[HSE06 on r2SCAN+rVV10 geometries] (Mg, Nb) co-doped monoclinic HfO2 (P21/c) with 3.12% Mg and 6.25% Nb on the cation sites, stress-free, Hf29Nb2MgO64 SQS supercell, one configuration (remark: not checked against measurements): highest occupied electronic level measured from that of the polar Pca2_1 structure, with energies lined up at the anions = 0.01 eV, CBM relative to the polar Pca21 phase's CBM, anion-aligned = -0.07 eV
[r2SCAN] Os2Al3 in I4/mmm, interstitial N next to a vacancy of Al, vacancy on the 2a Al site (remark: only metastable, as the same atoms are lower as a pair): relaxation volume in a 245-site supercell = 0.2 Å3, shortest defect–Al distance = 1.89 Å, N–vacancy-centre distance = 1.56 Å, Q_Bader(N), defect atom = -1.45 e
[ωB97M-V/C-PCM//B3LYP-D4] the aqueous oxidation of the Si-As bond of SiF3-AsH2 (a cluster model of arsenic-doped silicon) by HO2⁻, 3 further explicit waters, etchant at 1 mol/L, multistep oxidation (remark: this method missed its lab check; no saddle was found, so a constrained structure stands in for it; in ωB97M-V/SMD it lies below a neighboring minimum, so is no barrier from that side): Gibbs free energy change at 25 °C from the separated reactants to transition state 1 (Si-O bond-forming step) = 27.7 kJ/mol
[PBEsol] Pbca-phase ZrO2:Mg (Mg on 3.12% of cation sites) with compensating vacancies on 1.56% and further uncompensated vacancies on 1.56% of O sites, stress-free, Zr31MgO62 SQS supercell, one configuration (remark: not checked against measurements): shortest axis of the pseudocubic unit cell = 5.019 Å, middle pseudocubic lattice parameter = 5.074 Å, longest pseudocubic lattice parameter = 5.235 Å